First-principles data

Compound	Symmetry	Theory	Calculated Eg − STH level depth [eV]
CaAl2H8	P21/c	derived from HSE06, and from the study of self-trapping (r2SCAN, with the carrier's self-interaction removed)	1.35